ωB97X-D3(BJ) predicts that the gas-phase oxidative addition Ru(PhEt) + HCl → RuH(PhEt)Cl (PhEt: ethylbenzene) has a Cl-H distance (reacting bond in the second reactant) of 1.28 Å, a Cl-H Mayer bond order (reacting bond in the second reactant) of 0.99 and a Hirshfeld charge on the Cl in the second reactant of -0.13 e.

ωB97X-D3(BJ) predicts that the transition state of the gas-phase oxidative addition Rh(acac)(cod) + HCl → RhH(acac)(cod)Cl (singlet path; acac: acetylacetonate, cod: 1,5-cyclooctadiene) has a Cl-H distance (breaking bond) of 1.66 Å, a Cl-H Mayer bond order (breaking bond) of 0.40, a Rh-Cl distance (forming bond) of 2.48 Å, a Rh-Cl Mayer bond order (forming bond) of 0.58, a Rh-H distance (forming bond) of 1.59 Å and a Rh-H Mayer bond order (forming bond) of 0.54.

ωB97X-D3(BJ) gives the oxidative addition reaction RuCl2(CO)2 + HCl → RuHCl3(CO)2 in the gas phase a Cl-H distance (broken bond, in the product) of 3.17 Å, a Cl-H Mayer bond order (broken bond, in the product) of 0.00, a Ru-Cl distance (new bond in the product) of 2.31 Å, a Ru-Cl Mayer bond order (new bond in the product) of 0.88, a Ru-H distance (new bond in the product) of 1.55 Å and a Ru-H Mayer bond order (new bond in the product) of 0.83.

ωB97X-D3(BJ) gives the transition state of the gas-phase oxidative addition Rh(Me-amd)(CO)2 + HCl → RhH(Me-amd)Cl(CO)2 (singlet path; Me-amd: N,N'-dimethylacetamidinate) a Cl-H distance (breaking bond) of 1.75 Å, a Cl-H Mayer bond order (breaking bond) of 0.31, a Rh-Cl distance (forming bond) of 2.56 Å, a Rh-Cl Mayer bond order (forming bond) of 0.61, a Rh-H distance (forming bond) of 1.58 Å and a Rh-H Mayer bond order (forming bond) of 0.61.